Computed values

crystal, system, functional, remark, ground-state IAO charge of Al [e]
amorphous Al2O3 on cubic bixbyite In2O3(001), Al atom (bonded to 3 O at 1.74 to 1.81 Å and 1 Al at 2.69 Å; 1.5 Å from the defect's centre; 0.9 Å into the amorphous Al2O3 from the interface) at an O vacancy (charge 0; 1.9 Å into the amorphous Al2O3 from the interface) in a stack, hybrid DFT (HSE06), one small model of the interface, 0.96
Al2O3 on Si(001), Al atom (bonded to 5 O at 1.86 to 1.98 Å; 1.8 Å from the defect's centre; 4.8 Å into the amorphous Al2O3 from the interface) at an O vacancy (charge 0; 4.3 Å into the amorphous Al2O3 from the interface) in a stack, hybrid DFT (HSE06), one small model of the interface, 1.12